Computed values

| compound | space group | system | functional | remark | result |
|---|---|---|---|---|---|
| amorphous In-Ga mixed oxide with a molar In-to-Ga ratio of 1:2 | - | O atom (bonded to 3 Ga at 1.86 to 1.95 Å), pristine, quenched model 6 | DFT-r2SCAN | such values missed their lab check; a learned potential made the glass | ¹⁷O quadrupolar coupling constant C_Q 5.89 MHz; electric-field-gradient (EFG) asymmetry η 0.21 |
| amorphous In-Ga mixed oxide with a molar In-to-Ga ratio of 1:1 | - | In atom (bonded to 4 O and 1 H; to 5 O without the defect; 1.84 Å from the defect) at an O vacancy holding one H (charge +1; as H on metal; the missing O was bonded to 1 In and 2 Ga; nearest metals Ga at 1.6 Å, In at 2.1 Å, Ga at 2.1 Å, In at 3.5 Å and Ga at 3.7 Å) | DFT-r2SCAN | such values missed their lab check, which had only other elements; a learned potential made the glass | ¹¹⁵In NQCC (C_Q) 247 MHz; electric-field-gradient (EFG) asymmetry η 0.30 |
| diffusion of the pair of substitutional Si and a vacancy on Ru sites along the Σ3 (111)[1-10] symmetric tilt grain boundary in CsCl-type RuAl | - | - | RPBE | not checked against measurements; the defect's lowest form includes an antisite, and might come apart; a path might leave an antisite behind | activation energy for migration along [1$\bar{1}$0] 1.87 eV; activation energy for migration along [11$\bar{2}$] 1.87 eV |
| one sodium atom adsorbed on a 1T-phase HfS$_{2}$ monolayer | - | - | HSE06//r2SCAN+rVV10 | the same calculation in r2SCAN+rVV10 missed its lab check on barriers; the program warned about an electronic state; may depend on the cell and k-mesh | lowest-barrier direction's hop activation energy 0.129 eV |
| bare Ir(111) | - | band of the rock of CH3 bonded to C (mixed with the twist of CH2 bonded to C and Ir; the highest in wavenumber of 3 such; 2 modes per cell) at the reacting site after the step ZnEt* → Zn* + Et* (earlier: ZnEt2 dissociates at its bond to Et), 1.0 nm² cell | r2SCAN+rVV10 | such values missed their lab check in r2SCAN+rVV10; noisy force constants; the product may have lower forms | intensity-weighted mean harmonic frequency 1223 1/cm; harmonic frequency ω of the deuterated analog (D for H) 962 1/cm |
| bromine loss from adsorbed MoO$_{2}$Br (MoO$_{2}$Br* → MoO$_{2}$* + Br*) on the Mo/Si-terminated (110) slab of tetragonal MoSi$_{2}$ | - | - | RPBE//rev-vdW-DF2 | no saddle, and the path may rise further | energy barrier of the proposed pathway from the adsorbed reactant 0.17 eV |
| cassiterite (tin dioxide) | - | Ir$_{\mathrm{Sn}}$ defect, charge +1, spin 1, about D2h symmetry, nucleus: O with 1 Ir at 1.94 Å and 2 Sn at 2.15 Å, 1.94 Å from the atom with the most spin, mean of 2 alike | r2SCAN on HSE06 geometries | - | ¹⁷O NQCC 5.70 MHz; spin density integrated over the atom's Voronoi cell 0.162 electrons |
| MoN(PF$_{3}$)$_{3}$* dissociation to Mo(PF$_{3}$)$_{3}$* and N* on β-Mo$_{2}$N(001) (Mo/N termination) | - | - | r2SCAN+rVV10//rev-vdW-DF2 | this method puts whole depositions too far uphill; the program warned about an electronic state | energy of reaction with all species adsorbed separately -0.25 eV |
| crystalline GaP (F-43m) containing 6.25 C_P impurities per hundred P sites (1.5×10²¹ cm⁻³) | - | without spin-orbit coupling, periodic arrangement of neutral dopant atoms, undoped bulk r2SCAN cell dimensions | LAK on r2SCAN geometries | not checked against measurements | carrier group velocity at the Fermi surface divided by that of the pristine host band, corrected for the array's zone folding 0.97; Fermi-surface spectral weight of the unfolded band 98 %; C contribution to the band at the Fermi level 4.3 %; pre-doping band weight on the replaced atom at E$_{F}$ 4.5 % |
| α-quartz silica | P3$_{2}$21 | nearest-neighbor As$_{\mathrm{Si}}$–S$_{\mathrm{O}}$ pair, charge 0, spin 1/2, about C1 symmetry, nucleus: O with 2 Si at 1.61 Å, 6.27 Å from the atom with the most spin | r2SCAN on HSE06 geometries | in a test radical the isotropic part was over 25% off the all-electron value | ¹⁷O A$_{iso}$ -6.27 MHz; ¹⁷O dipolar hyperfine coupling T (A∥ = a$_{iso}$ + 2T) -1.82 MHz |
| Cu | Fm-3m | cleavage through a sheet of Mn on Cu sites in the (111) plane, 18.09 Mn per nm² or 1 per primitive cell of the plane, neutral cell, cut between atomic planes 2.06 Å apart | DFT-r2SCAN | this method missed its lab check | change in relaxed cleavage energy per manganese atom (energy of segregation from the crystal to the cleaved surface, negative means embrittlement) 0.09 eV; relative change in relaxed work of separation with respect to the pure crystal 8.5 % |
| polar o-ZrO$_{2}$ co-doped on the cation sublattice with Sc (12.5%) and Mo (6.25%) | - | fully relaxed Zr$_{26}$Sc$_{4}$Mo$_{2}$O$_{64}$ supercell, one special quasi-random structure | DFT (LDA) | not checked against measurements; uncertain, as one strain is very soft | Hill-averaged bulk modulus 199 GPa; shear modulus (Voigt–Reuss–Hill average) 101 GPa |
| a single Ge adatom on Al(100) | - | - | RPBE | not checked against measurements | adatom adsorption energy, E$_{ads}$ = E(slab+atom) − E(slab) − E(atom) -3.775 eV |
| H-Ge(110) surface with each top Ge atom singly terminated | - | etch step (*Ge)(*GeH)2GeH + Br(g) → (*Ge)(*GeH)2Ge• + HBr(g) (Br• taking H), simulation cell of 1.36 nm² | HSE06-D3(BJ)//r2SCAN+rVV10 | this method missed its lab check on barriers; a barrierless path may exist; a higher saddle may lie on the way; a lower path may exist; its electronic state is in doubt; other bonds change too; semilocal DFT tends to lower or remove radicals' barriers; the etchant has already bound at the start; the saddle may be that of another motion | activation barrier with respect to the path's initial configuration 0.73 eV; overall energy barrier (largest increase from any state to a subsequent one, including desorption) 0.73 eV |
| amorphous In-Ga-Zn oxide (In:Ga:Zn = 2:3:1) | - | Ga atom (bonded to 4 O; 3.50 Å from the defect) at an O vacancy holding two H (charge +2; as one H on metal and a hydroxyl; the missing O was bonded to 1 In and 2 Ga; nearest metals Ga at 1.9 Å, In at 2.1 Å, Ga at 2.5 Å, In at 3.1 Å and Ga at 3.5 Å) | DFT-r2SCAN | such values missed their lab check; a learned potential made the glass | ⁷¹Ga quadrupole coupling C_Q (eQV_zz/h) -17.5 MHz; electric-field-gradient (EFG) asymmetry η 0.67 |
| amorphous Ga-Zn mixed oxide with a molar Ga-to-Zn ratio of 1:1 | - | Zn atom (bonded to 3 O and 1 H; to 4 O without the defect; 1.88 Å from the defect) at an O vacancy holding one H (charge -1; as H on metal; the missing O was bonded to 1 Ga and 2 Zn; nearest metals Ga at 1.7 Å, Zn at 2.0 Å, Zn at 2.3 Å, Zn at 2.8 Å and Ga at 3.6 Å) | DFT-r2SCAN | not checked against measurements; a learned potential made the glass; it may ionize in a larger cell; metals trap two of the electrons; without the cell's charged background, about 0.2 eV higher per unit of positive charge; with the core hole its sign may differ | initial-state Zn 1s core-level binding energy shift relative to the Zn average in the defect-free film 0.34 eV; ΔE$_{B}$(Zn 1s, initial state) with respect to the same site in the defect-free cell 1.15 eV |
| Nb adatom on Pt(100) | - | - | r2SCAN+rVV10 | the adatom is metastable, as it's lower once it enters or rearranges the surface | energy change on exchange with a top-layer atom -0.634 eV |
| amorphous As2Se3 | - | reaction As-Se + H2 → As-H + H-Se of one molecule with one As-Se bond, at one 2.44 Å bond picked for a low transition state, with the attacked As bonded to 3 Se, and the leaving Se to 2 As at an angle of 84° to the bond | r2SCAN+rVV10 | a learned potential made the glass | ZPE correction to the energy of the reactant complex (relative to the isolated molecule and pristine glass) 0.09 eV; change in zero-point energy on reaction (from the free molecule and the empty glass) 0.13 eV |
| h-BN | P63/mmc | Al on B's site next to C on B's site, at the measured lattice, charge 0, spin 1/2, about C1 symmetry, nucleus: N with 1 C at 1.40 Å and 2 B at 1.43 to 1.46 Å, 1.4 Å from the atom with the most spin | DFT-HSE06 | - | principal component of A(¹⁴N) with the smallest absolute value 0.90 MHz; ¹⁴N HFC principal value A$_{ii}$ (second largest in magnitude) -3.78 MHz; ¹⁴N hyperfine A-tensor eigenvalue with the largest absolute value -3.83 MHz; part of the ¹⁴N hyperfine constant a$_{iso}$ due to core-electron spin polarization -0.38 MHz |
| the reaction SiH2Cl2* → SiH2Cl* + Cl* on Ni/Si-terminated NiSi(111) precovered with 1.9 (EtCp) per nm² | - | 1.54 nm² cell | RPBE//rev-vdW-DF2 | only an estimate, as no saddle converged; the clean surface's cell may differ in width; the clean surface's value is doubtful; it binds differently on the clean surface | transition-state destabilisation relative to the clean surface, both energies referenced to the gas (positive = less stable) -0.24 eV |
| SiO$_{2}$ on the Si$_{3}$N$_{4}$ substrate | - | N atom (bonded to 3 Si at 1.71 to 1.76 Å; 6.6 Å from the defect's centre; 2.9 Å into the amorphous Si3N4 from the interface) at interstitial O (charge -2; 0.8 Å into the amorphous SiO2 from the interface) in a stack | r2SCAN ΔSCF on HSE06 geometries | atoms' shifts narrowly missed their lab check; one small model of the interface; atoms move off their sites; not converged with the cell's size | N 1s XPS peak shift toward higher binding energy from the average position inside the amorphous Si$_{3}$N$_{4}$ before the defect is introduced -0.82 eV |
| pre-reaction complex of the gas-phase ligand exchange InHCl$_{2}$ + BH$_{3}$ → InH$_{2}$Cl + BH$_{2}$Cl | - | S = 0 | ωB97X-D3(BJ) | - | B–Cl distance (bond formed in the reaction) 3.99 Å; Mayer bond order for the boron–chlorine bond established in the course of the reaction 0.00 |
| β-Si3N4(0001) with 6.0 NH2 and 6.0 NH per nm² | - | N atom (in C7H13N2Zr; bonded to 2 C and Zr; accepting an H bond from N) of the adsorbed product of the step N-Zr(C5H5)(NMe2)2* + NH3 → N-Zr(C5H5)(NH2)(NMe2)* + HNMe2 (earlier: ZrCp(NMe2)3 binds at N-H and loses NMe2 as HNMe2), coverage 0.67 per nm² | HSE06 ΔSCF on r2SCAN+rVV10 geometries | not checked against measurements; the product may have lower forms | N 1s core-level binding-energy shift relative to N bonded to 2 C and Zr in gaseous ZrCp(NMe2)3, averaged over 3 such atoms -1.04 eV |
| reaction Al(Cp)* → Al* + (Cp)* on Al-terminated D023-ZrAl3(110) | - | - | harmonic transition-state theory on RPBE//rev-vdW-DF2 | - | base-10 logarithm of the forward reaction rate constant in s⁻¹ at 200 °C 4.9; base-10 logarithm of the forward reaction rate constant in s⁻¹ at 300 °C 6.2; base-10 logarithm of the forward reaction rate constant in s⁻¹ at 400 °C 7.2; log₁₀(k_−1/s⁻¹), reverse step, per site with θ = 1 for each reacting adsorbate, T = 300 °C 6.8; log₁₀ of the surface reaction probability per collision from the gas phase at 300 °C -0.3 |